DFT results

SrIrGa3Al (space group Pmma) by r²SCAN → electrons per atom (filled shells, Al 3p) 2.0, band centre from the Fermi level (filled shells, Al 3p) -4.42 eV
hexagonal LaRhIn (space group P-62m) by r²SCAN → electrons per atom (filled shells, In 5s) 1.1, band centre from the Fermi level (filled shells, In 5s) -5.67 eV, electrons per atom (filled shells, In 5p) 1.9, band centre from the Fermi level (filled shells, In 5p) -2.35 eV
Ba4MgCd (space group P4/mmm) by r²SCAN → electrons per atom (filled shells, Ba 5p) 6.0, band centre from the Fermi level (filled shells, Ba 5p) -14.50 eV, electrons per atom (filled shells, Cd 4d) 10, band centre from the Fermi level (filled shells, Cd 4d) -8.88 eV
monoclinic CsAcZnO3 (space group P21/m) by r²SCAN → electrons per atom (filled shells, Cs 5p) 5.9, band centre from the valence band top (filled shells, Cs 5p) -7.60 eV, electrons per atom (filled shells, Zn 3d) 9.9, band centre from the valence band top (filled shells, Zn 3d) -5.01 eV, electrons per atom (filled shells, Ac 6d) 1.2, band centre from the valence band top (filled shells, Ac 6d) -1.64 eV
CeH2CP2O6 (space group C2/m) by r²SCAN+U → electrons per atom (filled shells, Ce 5d) 1.3, band centre from the valence band top (filled shells, Ce 5d) -3.49 eV, electrons per atom (filled shells, Ce 4f) 0.8, band centre from the valence band top (filled shells, Ce 4f) -1.47 eV, electrons per atom (filled shells, H 1s) 0.6, band centre from the valence band top (filled shells, H 1s) -4.19 eV
MgMnAu4 (space group P4/mmm) by r²SCAN → electrons per atom (filled shells, Mn 3d) 5.5, band centre from the Fermi level (filled shells, Mn 3d) -3.32 eV, electrons per atom (filled shells, Au 5d) 9.8, band centre from the Fermi level (filled shells, Au 5d) -4.65 eV
Ca2MgMnSe4 (space group P2/m) by r²SCAN → electrons per atom (filled shells, Mn 3d) 5.3, band centre from the valence band top (filled shells, Mn 3d) -2.77 eV, electrons per atom (filled shells, Se 4p) 5.3, band centre from the valence band top (filled shells, Se 4p) -2.24 eV
orthorhombic Dy2Ni3B6 (space group Cmmm) by r²SCAN → electrons per atom (filled shells, Dy 5d) 2.1, band centre from the Fermi level (filled shells, Dy 5d) -3.79 eV, electrons per atom (filled shells, Ni 3d) 8.7, band centre from the Fermi level (filled shells, Ni 3d) -2.62 eV, electrons per atom (filled shells, B 2p) 2.6, band centre from the Fermi level (filled shells, B 2p) -4.23 eV
monoclinic FeNi6Al3 (space group P21/m) by r²SCAN → electrons per atom (filled shells, Fe 3d) 6.6, band centre from the Fermi level (filled shells, Fe 3d) -3.61 eV, electrons per atom (filled shells, Ni 3d) 8.9, band centre from the Fermi level (filled shells, Ni 3d) -2.21 eV, electrons per atom (filled shells, Al 3p) 2.5, band centre from the Fermi level (filled shells, Al 3p) -4.36 eV
orthorhombic ZrV14W (space group Cmmm) by r²SCAN → electrons per atom (filled shells, Zr 4d) 3.5, band centre from the Fermi level (filled shells, Zr 4d) -2.02 eV, electrons per atom (filled shells, V 3d) 3.9, band centre from the Fermi level (filled shells, V 3d) -1.54 eV, electrons per atom (filled shells, W 5d) 5.2, band centre from the Fermi level (filled shells, W 5d) -2.21 eV
tetragonal ScAsS (space group P4/nmm) by r²SCAN → electrons per atom (filled shells, Sc 3d) 1.7, electrons per atom (filled shells, As 4s) 1.7, band centre from the Fermi level (filled shells, As 4s) -10.98 eV, electrons per atom (filled shells, As 4p) 3.5, electrons per atom (filled shells, S 3p) 4.8, band centre from the Fermi level (filled shells, S 3p) -3.36 eV
Hg2CdMnO6 (space group P-1) by r²SCAN+U → electrons per atom (filled shells, Hg 5d) 9.7, band centre from the valence band top (filled shells, Hg 5d) -5.99 eV, electrons per atom (filled shells, Cd 4d) 9.9, band centre from the valence band top (filled shells, Cd 4d) -7.05 eV, electrons per atom (filled shells, Mn 3d) 4.8, band centre from the valence band top (filled shells, Mn 3d) -5.00 eV
MgFeP2O7 (space group P-1) by r²SCAN+U → electrons per atom (filled shells, Fe 3d) 6.2, band centre from the valence band top (filled shells, Fe 3d) -3.16 eV, electrons per atom (filled shells, P 3p) 1.1, band centre from the valence band top (filled shells, P 3p) -6.90 eV, electrons per atom (filled shells, O 2p) 5.1, band centre from the valence band top (filled shells, O 2p) -4.54 eV
orthorhombic La11Ag4Al9 (space group Cmmm) by r²SCAN → electrons per atom (filled shells, Al 3p) 2.1, band centre from the Fermi level (filled shells, Al 3p) -1.61 eV
EuAlTeO6 (space group P312) by r²SCAN → electrons per atom (filled shells, Eu 5d) 1.0, band centre from the valence band top (filled shells, Eu 5d) -2.92 eV, electrons per atom (filled shells, Eu 4f) 6.2, band centre from the valence band top (filled shells, Eu 4f) -0.91 eV, electrons per atom (filled shells, Al 3p) 0.6, band centre from the valence band top (filled shells, Al 3p) -3.65 eV
FrZnVF6 (space group Imma) by r²SCAN+U → electrons per atom (filled shells, Zn 3d) 10, band centre from the valence band top (filled shells, Zn 3d) -4.67 eV, electrons per atom (filled shells, V 3d) 2.9, band centre from the valence band top (filled shells, V 3d) -2.26 eV, electrons per atom (filled shells, F 2p) 5.7, band centre from the valence band top (filled shells, F 2p) -4.72 eV
hexagonal CaNiAsH2 (space group P63/mmc) by r²SCAN → electrons per atom (filled shells, Ni 3d) 8.9, band centre from the Fermi level (filled shells, Ni 3d) -2.51 eV, electrons per atom (filled shells, As 4s) 1.7, band centre from the Fermi level (filled shells, As 4s) -11.26 eV, electrons per atom (filled shells, As 4p) 4.1, band centre from the Fermi level (filled shells, As 4p) -3.18 eV
cubic Fr3CrH6 (space group Fm-3m) by r²SCAN → electrons per atom (filled shells, Cr 3d) 4.8, band centre from the valence band top (filled shells, Cr 3d) -0.59 eV, electrons per atom (filled shells, H 1s) 1.4, band centre from the valence band top (filled shells, H 1s) -1.56 eV
tetragonal HfVN (space group P4/nmm) by r²SCAN → electrons per atom (filled shells, Hf 5d) 2.5, band centre from the Fermi level (filled shells, Hf 5d) -3.80 eV, electrons per atom (filled shells, V 3d) 3.9, band centre from the Fermi level (filled shells, V 3d) -1.54 eV, electrons per atom (filled shells, N 2p) 4.1, band centre from the Fermi level (filled shells, N 2p) -5.43 eV
monoclinic KZnAsSe3 (space group P21/m) by r²SCAN+rVV10 → electrons per atom (filled shells, K 3p) 6.0, band centre from the valence band top (filled shells, K 3p) -13.60 eV, electrons per atom (filled shells, Zn 3d) 10, band centre from the valence band top (filled shells, Zn 3d) -6.39 eV, electrons per atom (filled shells, As 4s) 1.9, band centre from the valence band top (filled shells, As 4s) -9.76 eV
Li2CoGeO4 (space group Pc) by r²SCAN+U → electrons per atom (filled shells, Co 3d) 7.2, band centre from the valence band top (filled shells, Co 3d) -2.37 eV, electrons per atom (filled shells, Ge 4s) 0.5, band centre from the valence band top (filled shells, Ge 4s) -7.42 eV, electrons per atom (filled shells, Ge 4p) 1.0, band centre from the valence band top (filled shells, Ge 4p) -4.65 eV
NbCoNi2 (space group P4/mmm) by r²SCAN → electrons per atom (filled shells, Nb 4d) 4.4, band centre from the Fermi level (filled shells, Nb 4d) -3.88 eV, electrons per atom (filled shells, Co 3d) 7.9, band centre from the Fermi level (filled shells, Co 3d) -2.28 eV, electrons per atom (filled shells, Ni 3d) 8.8, band centre from the Fermi level (filled shells, Ni 3d) -2.70 eV
MnTi4S8 (space group P-3m1) by r²SCAN+rVV10 → electrons per atom (filled shells, Mn 3d) 5.5, band centre from the Fermi level (filled shells, Mn 3d) -3.57 eV, electrons per atom (filled shells, Ti 3d) 2.7, band centre from the Fermi level (filled shells, Ti 3d) -3.45 eV, electrons per atom (filled shells, S 3p) 4.6, band centre from the Fermi level (filled shells, S 3p) -3.78 eV
monoclinic Ba2Mn2S5 (space group C2/m) by r²SCAN → electrons per atom (filled shells, Ba 5p) 6.0, band centre from the valence band top (filled shells, Ba 5p) -12.77 eV, electrons per atom (filled shells, Mn 3d) 5.3, band centre from the valence band top (filled shells, Mn 3d) -3.09 eV, electrons per atom (filled shells, S 3p) 5.1, band centre from the valence band top (filled shells, S 3p) -2.53 eV